Computed values

| Formula | Space group | System | Method | Remark | Result |
|---|---|---|---|---|---|
| B20 CoGe | P213 | - | LAK | doubtful: it includes the strain energy of another functional's geometry | formation enthalpy 0.2 eV per atom |
| PdHF6 | C2/m | -1.5% biaxial strain in the (001) plane | SG4 | doubtful: the average over energy may be far from the value at the Fermi level itself, and can even change the other way | electronic DOS in a window of about ±0.2 eV centered on the Fermi energy 0.738 states/eV per atom |
| Ag3AuSb4Te4 | P-1 | P-1 order with 33% unlike pairs | HSE06 | doubtful: it includes the strain energy of another functional's geometry | energy relative to the Cm ordering 1.316 meV atom⁻¹ |
| ScInSe2 | P-3m1 | - | PET-MAD-S 1.6 (machine-learned potential) | without LO-TO splitting | highest-frequency Γ mode without LO–TO splitting 269 cm⁻¹ |